MgAlBiTe (R3m); HSE06; computed least direct gap: 0.97 eV
La1 Sb3 Se2 Te7 (C222₁); HSEsol; computed least direct gap: 1.26 eV; computed band gap with spin-orbit coupling: 0.94 eV; density: 5.86 g/cm³; energy above competing phases: 138 meV/atom